First-principles data

formula, case, theory, remark, relative activation energy for vacancy hopping vs Ta (barrier difference less binding) [eV]
substitutional Li on the Ta site in amorphous Cu50Ta50, averaged over sites, PBEsol on r2SCAN geometries, the same calculation in r2SCAN missed its lab check; a learned potential made the glass; some hops end in hardly any well; only 1 site gave a value; sites were chosen for an easy hop of the host's atom, -0.85